* Al2B2P3Sb (space group R3m), (11-20) surface, 3.7 Å film: HSE (remark: doubtful: it includes the strain energy of another functional's geometry) γ_surf 0.64 J/m^2
* Zn2AgPd (space group Fm-3m), (110) surface plane, film thickness 6.5 Å: GGA-PBEsol γ_surf 1.19 J/m^2
* BaCaSn (space group Pnma), (001) surface, 19.1 Å film: HSE03 (remark: doubtful: it includes the strain energy of another functional's geometry) γ_surf 0.56 J/m^2
* Co7Fe (space group P-6m2), (11-20) surface plane, film thickness 4.9 Å: HSE (remark: doubtful: it includes the strain energy of another functional's geometry) γ_surf 1.53 J/m^2
* corundum-type V2O3 (space group R-3c), (11-20) surface plane, film thickness 7.2 Å: GGA-PBEsol (remark: doubtful) γ_surf 1.47 J/m^2
* USbSe (space group P4/nmm), (100) surface, 10.2 Å film: MACE-MPA-0 (machine-learned potential) γ_surf 0.72 J/m^2
* Zn5AgPt4 (space group P4/mmm), (110) surface plane, film thickness 8.0 Å: HSE (remark: doubtful: it includes the strain energy of another functional's geometry) γ_surf 1.54 J/m^2
* InPt2Sr2 (space group C2/c), (100) surface plane, film thickness 14.9 Å: AM05 (remark: doubtful: it includes the strain energy of another functional's geometry) γ_surf 1.04 J/m^2
* InNaFr2F6 (space group Fm-3m), (110) surface plane, film thickness 6.4 Å: r²SCAN γ_surf 0.37 J/m^2
* SrLa2SnO6 (space group P21/c), (001) surface, 12.0 Å film: HSE γ_surf 0.85 J/m^2
* PdCo4Sc5 (space group P4/mmm), (101) surface plane, film thickness 9.1 Å: DFT-LDA (remark: doubtful: it includes the strain energy of another functional's geometry) γ_surf 2.48 J/m^2
* ordered In0.75Ga0.25As0.25Sb0.75 (space group R3m), (11-20) surface plane, film thickness 8.9 Å: r²SCAN γ_surf 0.45 J/m^2
* SrBa2S3 (space group P-3m1), (10-10) surface plane, film thickness 7.6 Å: AM05 γ_surf 0.92 J/m^2
* MoScO4F (space group C2/m), (001) surface plane, film thickness 14.8 Å: r²SCAN γ_surf 0.45 J/m^2
* CrInScF6 (space group C2), (100) surface plane, film thickness 11.6 Å: r²SCAN+rVV10 (remark: doubtful: it includes the strain energy of another functional's geometry) γ_surf 0.43 J/m^2
* MgAu7Al2 (space group I4/mmm), (110) surface, 8.5 Å film: r²SCAN γ_surf 0.97 J/m^2